Compound, Space group, Case, experimental value, Theory, Remark, Result
tetragonal Rb3MnCl5, "I4/mcm, no. 140", -, -, r²SCAN, -, elastic constant C44 12.22 GPa; largest spin moment on one atom 4.379 μB; Poisson's ratio (Hill average) 0.257; longitudinal speed of sound in a polycrystal 3.028 km/s; transverse speed of sound in a polycrystal 1.732 km/s; elastic Debye temperature 182.2 K
trigonal InCuTiCl6, "P312, no. 149", -, -, PBEsol, -, theoretical smallest direct gap 0.340 eV
monoclinic InAlS2, "Cm, no. 8", -, -, MACE-MPA-0 (machine-learned potential), -, formation energy -0.78 eV/atom
tetragonal Co2NiGa, "P4/mmm, no. 123", -, -, MS-B86bl, -, magnetic moment 0.78 μB/atom
NbV2Se4Te2, P3m1, spins ferromagnetic, -, rev-vdW-DF2, -, magnetic moment 0.26 μB/atom
cubic MgV3N, "Pm-3m, no. 221", keeping the MgTi3N lattice, -, HSE06, -, theoretical band gap 0.00 eV
cubic TaMo2, "Fd-3m, no. 227", -, -, HLE17, -, density of states within about 0.2 eV of the Fermi level 1.246 states/eV per atom
trigonal CdZn2SeTe2, "P3m1, no. 156", -, -, PBEsol+U, -, volume 28.2 Å³/atom
BaPdS2O, Cmcm, -, -, MACE-MPA-0 (machine-learned potential), -, volume 20.8 Å³/atom
triclinic C14H12O8S4, "P-1, no. 2", -, -, HSE06+D3(BJ), -, theoretical band gap 1.60 eV
tetragonal V8Ni, "I4/mmm, no. 139", -, -, PBEsol, -, formation energy -0.08 eV/atom
tetragonal Ti4ZnRh, "P4/nmm, no. 129", -, -, PBEsol, -, density of states within about 0.4 eV of the Fermi level 0.734 states/eV per atom
rhombohedral ScZrP2, "R-3m, no. 166", "ε = +2.4% along [0001], all other strain components zero", -, PBEsol, -, theoretical band gap 0.00 eV
monoclinic Hf5CrN6, "C2/m, no. 12", -, -, HSEsol, not the ground state, largest spin moment on one atom 2.427 μB
cubic Mn8C, "Fm-3m, no. 225", -, -, PBEsol+DMFT, -, largest lasting moment of a d shell in the paramagnet 1.255 μB; largest instantaneous moment of a d shell 2.459 μB; mass enhancement of the quasiparticles 1.910
orthorhombic GeSe2 (germanium diselenide), "Pbcn, no. 60", -, "GeSe2 (phase not stated): refractive index = 2.65 (at 589 nm, least principal value)", PBEsol, -, reflectance at 589 nm 48.79 %; refractive index at 589 nm 4.069; extinction coefficient at 589 nm 2.468; refractive index at 193 nm 1.132; extinction coefficient at 193 nm 2.197